a-HfO2 with a surface OH coverage of 6.7 per nm², tris(methylcyclopentadienyl)yttrium adsorbed on a full inhibitor layer of butanethiol (bound by BuSH + OH* → C4H9S* + H2O; 3.3 per nm²), less one molecule per cell,, 1.19 nm² cell by HSE06-D3(BJ)//r²SCAN+rVV10 (remark: not checked against measurements; one patch of a glass that a learned potential made) → molecular adsorption energy (negative if bound) -1.43 eV
Cu(111) (clean surface), reaction [C8H17O3P]H* + Ru(EtCp)2 → [C8H17O3P]Ru(EtCp)* + EtCpH (Ru(EtCp)2 = bis(ethylcyclopentadienyl)ruthenium) at a full inhibitor layer of octylphosphonic acid (bound by OctPO3H2 → PC8H18O3* + ½ H2; 5.4 per nm²), 1.48 nm² cell, gas at 10 Pa by transition-state theory on r²SCAN+rVV10 (remark: not checked against measurements; from a constrained structure, not a true saddle; with estimated vibrations) → log10 of the prefactor of the reaction from the adsorbed state in s⁻¹ (250 °C) 13.9, log10 of the rate constant of the reaction from the adsorbed state in s⁻¹ (250 °C) -95.9
clean TiN(100) surface, reaction C4H3S* + H2 → thiophene + H* at a full inhibitor layer of thiophene (bound by thiophene → C4H3S* + ½ H2; 3.9 per nm²), 1.78 nm² cell, gas at 10 Pa by transition-state theory on r²SCAN+rVV10 (remark: this method missed its lab check on layers' densities and losses; other bonds change too) → Arrhenius activation energy of desorption of the gaseous product (250 °C) 0.87 eV, log10 of the prefactor of desorption of the gaseous product in s⁻¹ (250 °C) 16.9, log10 of the rate constant of desorption of the gaseous product in s⁻¹ (250 °C) 8.6
amorphous SiO2 with 4.1 OH per nm², reaction O-H* + Ru(tmm)(CO)3 → O-Ru(CO)3(tmm·H)* (Ru(tmm)(CO)3 = tricarbonyl(trimethylenemethane)ruthenium) at a full inhibitor layer of octylphosphonic acid (bound by OctPO3H2 + OH* → PC8H18O3* + H2O; 4.1 per nm²), less one molecule per cell,, 1.45 nm² cell by ωB97M-V//r²SCAN+rVV10 (remark: not checked against measurements; an unconfirmed saddle; one patch of a glass that a learned potential made; the reference layer relaxed to a lower form; the slab has a lower form) → transition-state energy (relative to the separated reactants) 1.40 eV, activation barrier (from the adsorbed state) 2.02 eV, shift of the transition-state energy by the inhibitor (inhibited less uninhibited surface, each at its best site) 1.27 eV
Ru(0001) (clean surface), H2O adsorbed on a full inhibitor layer of methanesulfonic acid (bound by MeSO3H → CH3SO3* + ½ H2; 5.7 per nm²), 1.57 nm² cell, gas at 10 Pa by transition-state theory on r²SCAN+rVV10 (remark: this method missed its lab check on layers' densities and losses; the reference surface relaxed to a lower form) → log10 of the equilibrium fractional coverage by the intact molecule, ignoring reactions (250 °C) -6.0
W(110) (clean surface), reaction HfCp(OMe)3 → Hf(C5H5)(OMe)2* + OMe* (HfCp(OMe)3 = (cyclopentadienyl)trimethoxohafnium) at a full inhibitor layer of butanethiol (bound by BuSH → C4H9S* + ½ H2; 6.1 per nm²), less one molecule per cell,, 1.48 nm² cell, gas at 10 Pa by transition-state theory on r²SCAN+rVV10 (remark: not checked against measurements; from a constrained structure, not a true saddle; the inhibitors move aside, over an unknown barrier; the reference layer relaxed to a lower form; with estimated vibrations) → log10 of the prefactor of the reaction from the adsorbed state in s⁻¹ (250 °C) 8.2, log10 of the rate constant of the reaction from the adsorbed state in s⁻¹ (250 °C) -27.4
Mo native oxide, modeled as a-MoO3 with 4.1 OH/nm², reaction [C5H4N]H* + MoO2Cl2 → [C5H4N]MoO2Cl* + HCl at a full inhibitor layer of pyridine (bound by pyridine → C5H4N* + H*; 2.0 per nm²), 1.46 nm² cell by optB88-vdW//r²SCAN+rVV10 (remark: not checked against measurements; a structure isn't fully relaxed; one patch of a glass that a learned potential made) → reaction energy (from the separated reactants to the separated products) -0.64 eV
Si0.5Ge0.5(100)(2×1) at 1 ML Cl coverage (one Cl on each dimer atom), reaction Si3H8 → SiH(SiH3)2* + H*, 1.22 nm² cell by r²SCAN+rVV10 (remark: not checked against measurements; one random arrangement of the alloy) → reaction energy (from the separated reactants to the adsorbed products) 0.17 eV
amorphous Al2O3 with 7.2 OH per nm², MoCl5 adsorbed on a full inhibitor layer of phenylphosphonic acid (bound by PhPO3H2 + OH* → PC6H6O3* + H2O; 3.6 per nm²), 1.11 nm² cell by HSE06-D3(BJ)//r²SCAN+rVV10 (remark: not checked against measurements; includes a rearrangement of the surface; one patch of a glass that a learned potential made; the slab has a lower form) → molecular adsorption energy (negative if bound) -1.11 eV